DFT results

formula, symmetry, functional, net moment [μB/atom]
La3NiZn3, Imm2, DFT (r2SCAN), 0.00